DFT results

| formula | symmetry | case | theory | remark | result |
|---|---|---|---|---|---|
| B4Nb3 | #71 | - | optB88-vdW | - | density of states N(E) averaged over approximately EF ± 0.2 eV 0.299 states/eV per atom |
| perovskite MnO3Ti | - | - | DFT-PBEsol | not the ground state | net magnetic moment μ 1.00 μB per atom |
| CoGaLuO4 | #8 | at 6 GPa | DFT-HSE06 | - | calculated energy gap 3.07 eV |
| N4Rb2TiW | #82 | +2% isotropic strain within the (001) plane | DFT-HSE06 | - | perpendicular strain ε⊥ along the (001) normal -1.741 % |
| GaLaPdSi | #63 | - | DFT-PBEsol | - | V/N 20.0 Å^3/atom |
| NaLuTe2 | P63/mmc | - | DFT-PBEsol | - | hole effective mass (harmonic mean over directions) 0.295 m_0; Voigt–Reuss–Hill shear modulus 15.58 GPa; isotropic Young's modulus in the Voigt–Reuss–Hill (VRH) scheme 40.44 GPa; elastic stiffness constant C11 66.12 GPa; elastic stiffness constant C12 19.98 GPa |
| Al4NiPt2Ru | #65 | - | DFT-r2SCAN | - | lattice constant a 5.738 Å; length of lattice vector b 12.15 Å; unit cell dimension c 3.070 Å; mass density 10.20 g cm⁻³; mean nearest-neighbour (NN) spacing 2.554 Å; distance from ruthenium to the closest atom in its first coordination shell 2.553 Å |
| ordered ZnGe0.5Si0.5As2 | #121 | - | MACE-MPA-0 (machine-learned potential) | - | V/N 22.9 Å^3/atom |